Formula; Symmetry; Case; Theory; Result
NpN; Fm-3m; substitutional hafnium impurity at the neptunium site (HfNp), 1 out of 16; PBEsol; "lattice parameter a 4.774 Å; average of the 6 shortest interatomic distances from the doping site 2.292 Å; change in average atomic volume -1.213 %"
YMnB4; Pbam; substitutional nickel impurity at the manganese site (NiMn), 1 out of 8; PBEsol; "lattice parameter a 5.880 Å; b-axis lattice constant 11.38 Å; length of lattice vector c 3.355 Å; average of the 11 shortest interatomic distances from the doping site 2.292 Å; change in average atomic volume 0.136 %"
Zr5GeSb3; P63/mcm; Si substituting for Sb, 1 in 12; r2SCAN; "lattice parameter a 8.630 Å; length of lattice vector c 5.851 Å; average of the 13 shortest interatomic distances from the doping site 3.152 Å; change in average atomic volume -1.016 %"
Ti2C; I4_1/amd; -; r2SCAN; "lattice parameter a 6.098 Å; length of lattice vector c 8.612 Å"
Pb7S5SeTe; Imm2; P substituting for S (site 5 of 5), 10% P; r2SCAN; "lattice parameter a 4.279 Å; b-axis lattice constant 6.048 Å; length of lattice vector c 30.62 Å; average of the 6 shortest interatomic distances from the doping site 2.925 Å; change in average atomic volume -0.239 %"
SrMg2Au4Al; R-3m; -; r2SCAN; "lattice parameter a 4.523 Å; length of lattice vector c 28.03 Å; crystal density 9.542 g/cm3; mean distance to the closest neighbouring atom 2.772 Å; smallest interatomic separation 2.663 Å"
Ni3ZnO7; R-3; substitutional nitrogen impurity at the oxygen site (NO) (next to 3 Ni), 1 out of 28; HSE06; "lattice parameter a 7.356 Å; length of lattice vector c 14.26 Å; average of the 3 shortest interatomic distances from the doping site 1.822 Å; change in average atomic volume 0.241 %"
Hf2S; P6_3/mmc; substitutional iodine impurity at the sulfur site (IS), 1 out of 8; r2SCAN; "lattice parameter a 3.388 Å; length of lattice vector c 11.93 Å; average of the 6 shortest interatomic distances from the doping site 2.811 Å; change in average atomic volume 2.594 %"
VRh; -; (001) slab, ~13 Å thick, indexed on the ordered crystal's axes; PBEsol; "lattice parameter a 2.739 Å; b-axis lattice constant 4.480 Å; mean distance to the closest neighbouring atom 2.532 Å; vertical height h between the lowest and highest atoms 10.72 Å"
Zr5Ge3N; P63/mcm; B substituting for N, 1 in 4; r2SCAN; "lattice parameter a 8.013 Å; length of lattice vector c 5.704 Å; average of the 6 shortest interatomic distances from the doping site 2.384 Å; change in average atomic volume 1.217 %"
Li2B2S5; Cmcm; substitutional silicon impurity at the boron site (SiB), 1 out of 8; HSE06; "lattice parameter a 16.09 Å; b-axis lattice constant 6.585 Å; length of lattice vector c 6.866 Å; average of the 3 shortest interatomic distances from the doping site 2.109 Å; change in average atomic volume 0.486 %"
LaAuZn2Ge; I4mm; Ag substituting for Au, 1 in 5; r2SCAN; "lattice parameter a 4.258 Å; length of lattice vector c 11.13 Å; average of the 5 shortest interatomic distances from the doping site 2.589 Å; change in average atomic volume 0.064 %"